Computed values

Q: What does RPBE give for the (103)[010] symmetric tilt grain boundary in C11b MoSi2 (0 K tensile test along the boundary normal without Poisson contraction, 36-site bicrystal, smallest width 3.2 Å, boundary separation 12 Å, cutoff energy 450 eV, strain referenced to the pristine bicrystal length, tensile positive)?
A: The axial stress at an applied strain of 0% is -0.6 GPa, the axial stress at an applied strain of 3% is 10.7 GPa, the axial stress at an applied strain of 6% is 18.9 GPa, the axial stress at an applied strain of 9% is 24.4 GPa, the axial stress at an applied strain of 12% is 28.5 GPa and the axial stress at an applied strain of 13.5% is 30.0 GPa.